Calculated properties

hexagonal niobium monoarsenide (space group P-6m2) by r2SCAN meta-GGA -> niobium phonon band centre 203 cm^-1, arsenic phonon band centre 207 cm^-1
Sc3MoO6 (space group R-3), at 300 K by r2SCAN+U -> frequency below which phonons contribute 50% of κL in 100 nm grains 107 cm^-1, frequency below which phonons contribute 90% of κL in 100 nm grains 260 cm^-1
monoclinic silver sulfocyanide (space group C2/c), p-type transport by r2SCAN + spin-orbit coupling -> maximum PF/τ at 300 K 7.1 ×10¹⁰ W/(m K² s), maximum PF/τ at 600 K 17 ×10¹⁰ W/(m K² s), maximum PF/τ at 900 K 24 ×10¹⁰ W/(m K² s)
rhombohedral Li₃KB₄O₈ (space group R-3), at 300 K by r2SCAN meta-GGA -> lattice contribution to the thermal conductivity along a within one grain of size 100 nm 1.8 W m⁻¹ K⁻¹, b-axis lattice thermal conductivity of a single 100 nm grain 1.8 W m⁻¹ K⁻¹, lattice thermal conductivity along the c axis within a single 100 nm grain 1.5 W m⁻¹ K⁻¹